Calculated properties

| formula | space group | system | method | result | experiment |
|---|---|---|---|---|---|
| PdNiGeSi | P21 | Cu substituting for Ni, 1 in 8 | r²SCAN | length of lattice vector a 4.578 angstrom; unit cell dimension b 4.389 angstrom; length of lattice vector c 5.709 angstrom; mean distance between the dopant and its 10 nearest neighbours 2.578 angstrom; relative variation of the volume per atom 0.936 % | - |
| vacancy-ordered double perovskite Cs2WCl6 | - | (110) face, 7.2 Å thick film | r²SCAN | average nearest-neighbor distance ⟨dNN⟩ 2.635 angstrom; slab thickness between the outermost nuclei 6.830 angstrom; shortest interatomic distance 2.355 angstrom | - |
| Ga2B2SbP3 | Fmm2 | - | PET-OMat-S (machine-learned potential) | cell volume per atom 17.5 Å^3/atom | - |
| Lu2O3 | #167 | - | HSE06@PBE | calculated VBM–CBM gap 6.24 eV | Lu2O3 (cubic, Ia-3): band gap = 5.8 eV |